crystal; symmetry; theory; formation energy from the elements [eV/atom]; experimental value
SnIn2Rh2; Immm, #71; r2SCAN; -0.4; -
Ru4AlSi3; P4/mmm; r2SCAN; -0.7; -
Ag8Pt23Ge5; C2, #5; r2SCAN+rVV10; -0.2; -
Pd3H4; Fm-3m, #225; r2SCAN+rVV10; 0.0; -
Ga2Pd2Ra; C2/c, #15; r2SCAN; -0.7; -
USb2; P4/nmm, #129; r2SCAN; -0.6; formation enthalpy -176 kJ/mol, or -0.608 eV/atom (298 K)
AgPtBa2; Fm-3m, #225; r2SCAN; -0.5; -
Cr2MgTe3; P6_3/mmc, #194; r2SCAN; -0.5; -
LaOs2P2; I4/mmm; PBE; -0.8; -
SmBe2Si2; I4/mmm; r2SCAN; -0.4; -
Pd3Lu4; P-3, #147; r2SCAN; -0.7; -
ZnGa2Sn2S8; P-4; r2SCAN+rVV10; -0.6; -
ScLuBaTe4; Pnma, #62; r2SCAN+rVV10; -1.7; -
GaBiRbF7; P-1, #2; r2SCAN; -2.8; -
CsAuGa2Al4; P4/mmm; r2SCAN+rVV10; -0.2; -
half-Heusler BiNiNd; -; r2SCAN; -0.7; -